First-principles data

When Ca2Au3ZnSi4 [P-4m2, #115] is calculated with r2SCAN meta-GGA, the Zn NQCC (absolute value) is 10.1 MHz and the highest zero-field quadrupole resonance frequency of the Zn nuclei is 3.03 MHz.

When Rb2NaAsO4 [P21/m] is calculated with r2SCAN meta-GGA, the As NQCC (absolute value) is 9.97 MHz and the highest zero-field quadrupole resonance frequency of the As nuclei is 5.29 MHz.

When Sr2PdAl7 [P-4m2] is calculated with r2SCAN meta-GGA, the Pd NQCC (absolute value) is 31.8 MHz and the highest zero-field quadrupole resonance frequency of the Pd nuclei is 9.54 MHz.

We ran r2SCAN+U+rVV10 on NaMnSn2Cl8 [P2/m, #10] and found that its Mn NQCC (absolute value) is 8.45 MHz, its highest zero-field quadrupole resonance frequency of the Mn nuclei is 2.39 MHz, its V_zz(Sn) is 3.42 ×10²¹ V/m² and its asymmetry parameter of the electric field gradient at Sn is 0.81.

We ran r2SCAN meta-GGA on Rb3KMo2O8 [P-3m1] and found that its Mo NQCC (absolute value) is 2.09 MHz and its highest zero-field quadrupole resonance frequency of the Mo nuclei is 0.626 MHz.

We ran r2SCAN meta-GGA on CaLaRh4In2 [P-6m2, #187] and found that its La NQCC (absolute value) is 8.05 MHz, its highest zero-field quadrupole resonance frequency of the La nuclei is 1.73 MHz, its V_zz(In) is 16.7 ×10²¹ V/m², its asymmetry parameter of the electric field gradient at In is 0.00, its In NQCC (absolute value) is 311 MHz and its highest zero-field quadrupole resonance frequency of the In nuclei is 51.8 MHz.

We ran r2SCAN meta-GGA on CsGd(SO4)2 [R32, #155] and found that its Gd NQCC (absolute value) is 434 MHz, its highest zero-field quadrupole resonance frequency of the Gd nuclei is 217 MHz, its V_zz(S) is -2.86 ×10²¹ V/m², its asymmetry parameter of the electric field gradient at S is 0.00, its S NQCC (absolute value) is 4.80 MHz and its highest zero-field quadrupole resonance frequency of the S nuclei is 2.40 MHz.

When Mg3AuGa3Ge2 [P-62m, #189] is calculated with r2SCAN meta-GGA, the Ga NQCC (absolute value) is 11.2 MHz, the highest zero-field quadrupole resonance frequency of the Ga nuclei is 5.84 MHz, the V_zz(Ge) is -6.03 ×10²¹ V/m², the asymmetry parameter of the electric field gradient at Ge is 0.00, the Ge NQCC (absolute value) is 28.6 MHz and the highest zero-field quadrupole resonance frequency of the Ge nuclei is 4.76 MHz.

When RbLiAgBr3 [P2_1/m, #11] is calculated with r2SCAN+rVV10, the Li NQCC (absolute value) is 0.038 MHz, the highest zero-field quadrupole resonance frequency of the Li nuclei is 0.020 MHz, the V_zz(Ag) is 3.13 ×10²¹ V/m² and the asymmetry parameter of the electric field gradient at Ag is 0.08.

We ran r2SCAN meta-GGA on TiCuSn [I4/mmm, #139] and found that its Cu NQCC (absolute value) is 9.89 MHz, its highest zero-field quadrupole resonance frequency of the Cu nuclei is 5.03 MHz, its V_zz(Sn) is 7.00 ×10²¹ V/m² and its asymmetry parameter of the electric field gradient at Sn is 0.00.

We ran r2SCAN+rVV10 on BaGa2Te4 [Cccm, #66] and found that its Ga NQCC (absolute value) is 3.00 MHz and its highest zero-field quadrupole resonance frequency of the Ga nuclei is 1.53 MHz.

When Zr5Co2Pd [I4/mcm, #140] is calculated with r2SCAN meta-GGA, the Pd NQCC (absolute value) is 117 MHz and the highest zero-field quadrupole resonance frequency of the Pd nuclei is 35.2 MHz.

We ran r2SCAN meta-GGA on Pd4CuAl [C2/m, #12] and found that its Al NQCC (absolute value) is 1.50 MHz and its highest zero-field quadrupole resonance frequency of the Al nuclei is 0.449 MHz.

When La4GaAsSe2 [P2/m, #10] is calculated with r2SCAN+rVV10, the As NQCC (absolute value) is 13.4 MHz and the highest zero-field quadrupole resonance frequency of the As nuclei is 6.72 MHz.

We ran r2SCAN+rVV10 on C7H12AlBCl6N2 [P2_1, #4] and found that its B NQCC (absolute value) is 2.68 MHz and its highest zero-field quadrupole resonance frequency of the B nuclei is 1.42 MHz.

When TaCoGa [P-6m2, #187] is calculated with r2SCAN meta-GGA, the Co NQCC (absolute value) is 70.4 MHz, the highest zero-field quadrupole resonance frequency of the Co nuclei is 15.1 MHz, the V_zz(Ga) is 11.6 ×10²¹ V/m², the asymmetry parameter of the electric field gradient at Ga is 0.01, the Ga NQCC (absolute value) is 48.0 MHz and the highest zero-field quadrupole resonance frequency of the Ga nuclei is 24.0 MHz.